Computed values

* tetragonal PtS, -4.5% biaxial strain in the (001) plane, other dimensions held: PET-OMat-S (machine-learned potential) strain energy per atom 61.36 meV/atom, half-trace of the in-plane stress tensor (compression negative) -12.80 GPa
* O3PbTi in P4mm, +1% biaxial strain in the (001) plane: optB88-vdW strain energy per atom 1.169 meV/atom, half-trace of the in-plane stress tensor (compression negative) 1.404 GPa
* B1 CNb, +0.8% biaxial strain in the (001) plane: MEAM (force field) strain energy per atom 2.676 meV/atom, half-trace of the in-plane stress tensor (compression negative) 4.446 GPa
* Cd2STe in P-4m2, +0.75% biaxial strain in the (001) plane: PBE strain energy per atom 0.621 meV/atom, half-trace of the in-plane stress tensor (compression negative) 0.326 GPa
* 2H-CSi in P6_3mc, +1% biaxial strain in the (10-10) plane: PET-OMat-S+D3(BJ) (machine-learned potential) strain energy per atom 3.492 meV/atom, half-trace of the in-plane stress tensor (compression negative) 5.335 GPa
* Si3Sn in P3m1, -2.4% biaxial strain in the (0001) plane, other dimensions held: PET-OMat-S (machine-learned potential) strain energy per atom 14.95 meV/atom, half-trace of the in-plane stress tensor (compression negative) -4.385 GPa
* Pb2S2SeSn in I4/mmm, +0.75% biaxial strain in the (001) plane: PET-OMat-S (machine-learned potential) strain energy per atom 1.196 meV/atom, half-trace of the in-plane stress tensor (compression negative) 0.918 GPa
* α-Sn, +4.5% biaxial strain in the (001) plane, other dimensions held: PET-OMAD-S (machine-learned potential) strain energy per atom 34.02 meV/atom, half-trace of the in-plane stress tensor (compression negative) 3.146 GPa
* LiBO2 in I-42d, -0.75% biaxial strain in the (001) plane: PW91 strain energy per atom 0.682 meV/atom, half-trace of the in-plane stress tensor (compression negative) -1.706 GPa
* Ge5Si in P3m1, +1.5% biaxial strain in the (11-20) plane: PBEsol strain energy per atom 5.097 meV/atom, half-trace of the in-plane stress tensor (compression negative) 2.360 GPa
* δ-Al3Ni2 in P-3m1, +1% uniaxial strain along [0001]: SevenNet-0 (machine-learned potential) strain energy per atom 0.793 meV/atom, stress along the uniaxial loading direction (positive for tension) 1.754 GPa
* face-centered cubic Ir, -1.5% biaxial strain in the (001) plane: PET-OMat-S (machine-learned potential) strain energy per atom 12.70 meV/atom, half-trace of the in-plane stress tensor (compression negative) -9.718 GPa
* C in Fd-3m, +1% biaxial strain in the (001) plane: PBE+D3(BJ) strain energy per atom 3.907 meV/atom, half-trace of the in-plane stress tensor (compression negative) 10.80 GPa
* stishovite (O2Si), -2.4% uniaxial strain along [110]: BKS (force field) strain energy per atom 9.260 meV/atom, stress along the uniaxial loading direction (positive for tension) -16.64 GPa
* NNaO2 in Imm2, +1% biaxial strain in the (010) plane, other dimensions held: r2SCAN strain energy per atom 0.142 meV/atom, half-trace of the in-plane stress tensor (compression negative) 0.646 GPa
* LaIn3 in Pm-3m, +3% uniaxial strain along [110]: PET-OMAD-S (machine-learned potential) strain energy per atom 4.344 meV/atom, stress along the uniaxial loading direction (positive for tension) 1.752 GPa
* MgO2Zn in P3m1, +2% biaxial strain in the (0001) plane, other dimensions held: PET-OMat-S (machine-learned potential) strain energy per atom 8.420 meV/atom, half-trace of the in-plane stress tensor (compression negative) 5.282 GPa
* Al2Ge2La in P-3m1, -2% uniaxial strain along [0001]: MACE-MPA-0 (machine-learned potential) strain energy per atom 1.808 meV/atom, stress along the uniaxial loading direction (positive for tension) -1.303 GPa
* CsCl-type RuSi in Pm-3m, -0.75% uniaxial strain along [110]: PBE strain energy per atom 0.417 meV/atom, stress along the uniaxial loading direction (positive for tension) -1.569 GPa
* delta′-NbN in P63/mmc, -1% biaxial strain in the (0001) plane: PET-MAD-S 1.6 (machine-learned potential) strain energy per atom 4.210 meV/atom, half-trace of the in-plane stress tensor (compression negative) -6.441 GPa
* rock-salt LaS in Fm-3m, +2% biaxial strain in the (001) plane, other dimensions held: PET-OMAD-S (machine-learned potential) strain energy per atom 16.53 meV/atom, half-trace of the in-plane stress tensor (compression negative) 4.617 GPa
* zincblende AsGa, +3% biaxial strain in the (001) plane: GFN1-xTB (tight binding) strain energy per atom 10.30 meV/atom, half-trace of the in-plane stress tensor (compression negative) 2.197 GPa
* SeTeZn2 in P-4m2, -1.2% biaxial strain in the (001) plane: r2SCAN+D4 strain energy per atom 1.666 meV/atom, half-trace of the in-plane stress tensor (compression negative) -0.954 GPa
* AlB2N2P in P3m1, -1.5% biaxial strain in the (0001) plane: PET-OMat-S (machine-learned potential) strain energy per atom 5.623 meV/atom, half-trace of the in-plane stress tensor (compression negative) -6.227 GPa